Computed values

1. [Cu(C2H3N3)(H2O)2]⁺ cation in water, T-shaped, singlet, ligand bound by 1 ring N, protonated at ring N; ligand, in any protonation state: 1,2,3-triazole: ωB97M-V/SMD//B3LYP-D4 with 12 explicit outer waters summed IAO partial charge of the outer waters 0.22 e